DFT results

r²SCAN predicts that In-doped β-Ga2O3 (C2/m, 2.5% of Ga sites substituted, 9.5×10²⁰ cm⁻³) (periodically repeated neutral dopants, site with 6 O neighbors, r2SCAN lattice constants of the pristine host, no SOC) (remark: not checked against measurements) has a number of free carriers per dopant atom in the host bands of 0.00. HSE06 on r2SCAN geometries gives a Zn atom (bonded to 4 O; 3.60 Å from the defect) at an O vacancy (charge 0; the missing O was bonded to 1 Ga and 2 Zn; nearest metals Ga at 1.5 Å, Zn at 1.5 Å, Zn at 2.2 Å, Ga at 3.2 Å and Ga at 3.6 Å) in glassy InGaZnO4 (remark: such values missed their lab check; a learned potential made the glass) a QCC C_Q for Zn-67 of 14.7 MHz. r2SCAN-D4//ωB97X-D3(BJ) predicts that ion-pair production in the gas phase (e + AlCl(OSiH3) → AlCl⁺ + SiH3O⁻ + e) (remark: not checked against measurements) has a 0 K thermochemical threshold energy of 9.72 eV. transition-state theory on HSE06-D3(BJ)//r2SCAN+rVV10 predicts that the reaction O-H* + HfCl4 → O-HfCl3* + HCl at a full inhibitor layer of acetic acid (bound by AcOH + OH* → C2H3O2* + H2O; 3.9 per nm²), less one molecule per cell, on amorphous Ta2O5 with 4.7 OH per 100 Å² of surface (1.27 nm² surface unit cell, gas-phase pressure of 10 Pa) (remark: not checked against measurements; one patch of a glass that a learned potential made; the slab has a lower form; with estimated vibrations) has an Arrhenius activation energy of the reaction from the adsorbed state at 250 °C of 0.45 eV, a log10 of the rate constant from the adsorbed state in s⁻¹ at 250 °C of 8.8 and a log10 of the reactive sticking coefficient at 250 °C of 0.0. PBEsol on HSE06 geometries predicts that a Fe_{Si} center in diamond cubic Si (Fd-3m, no. 227) (charge 0, spin 2, about Cs symmetry, nucleus: Si with 3 Si at 2.34 to 2.35 Å and 1 Fe at 2.39 Å, 2.39 Å from the atom with the most spin) (remark: not a gapped ground state in this method) has a Voronoi atomic spin population ρ of 0.137 electrons. HSE predicts that a Nb_{Si} center in β-Si3N4 (net magnetization 0 μB (q = -3), 1 μB (q = -4), metastable geometry for q = -3) (remark: one charge is never the lowest (negative U); an unsure charge correction) has an E(4-/3-) - E_VBM of 4.98 eV and an E_CBM - E(4-/3-) of 0.79 eV. ωB97M-V/SMD//B3LYP-D4 gives the Si etch reaction in which HF2⁻(aq) accompanied by NH4⁺(aq) cleaves the Si-Si bond of the model cluster SiH(SiH3)2-SiH3 (associative mechanism, 3 additional explicit waters, preformed etchant complex at 1 mol/L) (remark: this method missed its lab check) a Gibbs free energy of the reactant complex relative to the separated reactants at 25 °C of 27.2 kJ/mol, a Gibbs free energy of the first transition state (Si-F bond formation) relative to the separated reactants at 25 °C of 85.9 kJ/mol, a relative Gibbs energy of the intermediate adduct (25 °C, separated reactants taken as zero) of 73.2 kJ/mol, a ΔG(TS2) vs. separated reactants (Si–Si cleavage, 2 H transfers, 25 °C) of 122.9 kJ/mol and a ΔG of the product complex vs. separated reactants (25 °C) of -46.8 kJ/mol. r²SCAN predicts that an O atom (bonded to 3 Ga; 2.35 Å from the defect) at an O vacancy holding one H (charge +1; as H on metal; the missing O was bonded to 3 Ga; nearest metals Ga at 2.0 Å, Ga at 2.2 Å, Ga at 2.7 Å, Ga at 3.0 Å and Ga at 3.3 Å) in amorphous In-Ga-O with In:Ga = 1:5 (remark: not checked against measurements; a learned potential made the glass; includes a lasting rearrangement of the glass; without the cell's charged background, about 0.2 eV higher per unit of positive charge; with the core hole its sign may differ) has an initial-state chemical shift of the O 1s binding energy from its mean in the defect-free film of 1.16 eV and an initial-state O 1s core-level binding energy shift relative to the same atom in the defect-free structure of 0.58 eV. GGA-PBEsol gives a Mg_{Co} center in α-Co (remark: the same calculation in RPBE missed its lab check) a V_rel of 4.5 Å^3, a strain derivative of the formation energy under tensile biaxial strain in the (001) plane of -86 meV/% and a slope of defect formation energy vs. axial tensile strain, uniaxial stress in the [100] direction of -25 meV/%. RPBE predicts that an asymmetric GB with boundary planes (-1 0 -5) and (1 0 2) and misorientation angle 22° in C54-structured TiSi2 (cell setting with a < b < c) (remark: not checked against measurements) has a GB energy of 1.36 J m⁻². r2SCAN (VASP) predicts that interstitial H at the intrinsic stacking fault on (111) in GaAs (F-43m) (charge +1) has a net atomic charge of H from Bader analysis, lowest-energy site in the fault of -0.3 e, a d_min(H–As) at the minimum-energy site in the fault of 1.539 Å, a Q_Bader(H), far from the fault of -0.3 e and a shortest nearest-neighbour distance d(H–As) at a site remote from the fault of 1.537 Å. rev-vdW-DF2 gives the TS for inward diffusion of H at Ir(100) (H coverage 1.7 atoms/nm², between the most stable surface site and the most stable subsurface site up to 2.15 Å deep) (remark: the real surface reconstructs, unlike this one) a height h of H above the top atoms of the bare surface of -1.01 Å, a H–Ir nearest-neighbour distance of 1.65 Å and a partial charge on H from Bader analysis of -0.06 e. HSE gives an Au_{Hf} center in baddeleyite-type HfO2 a highest thermodynamically stable charge state of 1 e and a minimum stable charge state of -3 e. r²SCAN gives S substituting for Si at the coincidence interface of B20 CoSi(001) with O-terminated α-quartz SiO2(0001) (one solute atom per 1.54 nm², matched at 8:7 surface cells, rotated by 0°, SiO2 strained by 2.9% and 1.8%) (remark: not checked against measurements; an idealized interface, with no sites tried inside the SiO2; the partner has distorted; the host has moments that may be an artifact; the interface was relaxed in a higher electronic state; the conductor would break within itself first; the fracture surfaces are metastable; the bare oxygen-rich face may have a lower form) a free-surface segregation energy from a substitutional site in bulk CoSi (negative if bound), solute on the CoSi fracture surface of -3.82 eV. r2SCAN on HSE06 geometries predicts that a V_{Al} center in wurtzite AlN (P6_3mc, no. 186) (S = 3/2 center, net charge 0, symmetry ~C3v) has an integrated spin density summed over all Al sites of 0.01 electrons and an integrated spin density summed over all N sites of 3.00 electrons. r2SCAN on HSE06 geometries gives the Sn_{Si}-N_{O} associate in quartz (SiO2) (P3_221, no. 154) (charge 0, spin 1/2, about C1 symmetry, nucleus: O with 2 Si at 1.61 Å, 3.01 Å from the atom with the most spin) (remark: in a test radical the isotropic part was over 25% off the all-electron value) an isotropic hyperfine interaction with the oxygen-17 nucleus of -2.76 MHz and an electron–nuclear dipolar coupling constant T for ¹⁷O (A∥ = A_iso + 2T) of -1.27 MHz. r²SCAN predicts that an additional sodium atom in the amorphous TiSi2O6 matrix (q = +1 e, Fermi level in mid-gap, arithmetic mean over the global-minimum sites of the cells) (remark: not checked against measurements; a learned potential made the glass) has a formation energy with μ_Na = E(bulk Na) of -3.10 eV and a solution energy referenced to the isolated Na atom of -4.17 eV. r2SCAN+rVV10 predicts that the reaction Si-O + HBr → Si-Br + H-O of one molecule with one Si-O bond in porous organosilicate glass (SiCOH) with two methyl groups to three Si (modelled as Si27C18O45H54) (at one 1.61 Å bond picked as typical, with the attacked Si bonded to 4 O, and the leaving O to 2 Si at an angle of 143° to the bond, in the product) (remark: the glass is a bond-switching model) has a net atomic charge on the attacked Si (Bader) of 3.15 e, an AIM charge on the departing oxygen atom of -1.45 e, a q_Bader(Br of the molecule) of -0.71 e and a Bader charge of the transferred hydrogen of 0.63 e. r2SCAN-D4//ωB97X-D3(BJ) gives ion-pair production in the gas phase (e + Rh(O2CH)2 → Rh(O2CH)⁺ + O2CH⁻ + e) (remark: not checked against measurements) a 0 K thermochemical threshold energy of 8.98 eV. r2SCAN+rVV10//rev-vdW-DF2 gives the ring-opening step cyclo[C(CH2CH3)(O)CHCCHCHCH]* -> CH3CH2C(O)CHCCHCHCH* on the Ru(0001) surface (remark: the same calculation in rev-vdW-DF2 missed its lab check) an Ea from the adsorbed reactant of 0.88 eV. GGA-PBEsol gives tetragonal Ni2B (I4/mcm, no. 140) (r2SCAN lattice parameters and atomic positions) an areal ballistic conductance for transport normal to the (001) plane of 1.10 ×10¹⁵ S/m², an areal ballistic conductance for transport normal to the (100) plane of 0.819 ×10¹⁵ S/m², an areal ballistic conductance for transport normal to the (110) plane of 0.883 ×10¹⁵ S/m², an areal ballistic conductance for transport normal to the (101) plane of 1.04 ×10¹⁵ S/m² and an areal ballistic conductance for transport normal to the (111) plane of 1.02 ×10¹⁵ S/m². scalar-relativistic r2SCAN gives an isolated neutral K–Ta atom pair (lowest-energy state found, with respect to the isolated atoms) (remark: not checked against measurements; lacks spin-orbit coupling, which matters here) a V(r = 1 Å) of 143.4 eV, a V(r = 1.1 Å) of 93.84 eV, a V(r = 1.2 Å) of 62.29 eV, a V(r = 1.3 Å) of 41.66 eV, a V(r = 1.4 Å) of 27.97 eV and a V(r = 1.5 Å) of 18.75 eV. r2SCAN-D4/SMD//B3LYP-D4 with no outer waters and a literature proton hydration energy gives the aqueous deprotonation C4H3O4⁻ → C4H2O4²⁻ + H⁺ (ligand, in any protonation state: maleate) (remark: the same calculation in ωB97M-V/SMD missed its lab check; the method's mean absolute error on like measurements is 3.4 log units) an acid dissociation exponent at 25 °C of 8.7. r²SCAN gives a Ga atom (bonded to 5 O; 3.32 Å from the defect) at interstitial H (charge -1; as H on metal; nearest metals Zn at 1.8 Å, In at 1.9 Å, Zn at 2.5 Å, In at 2.7 Å and Ga at 3.3 Å) in amorphous indium gallium zinc oxide with an atomic ratio of In:Ga:Zn = 3:1:2 (remark: not checked against measurements; a learned potential made the glass; usually not the lowest form at this charge; includes a lasting rearrangement of the glass; without the cell's charged background, about 0.2 eV higher per unit of positive charge; with the core hole its sign may differ) an initial-state chemical shift of the Ga 1s binding energy from its mean in the defect-free film of -0.14 eV and an initial-state Ga 1s core-level binding energy shift relative to the same atom in the defect-free structure of 0.05 eV.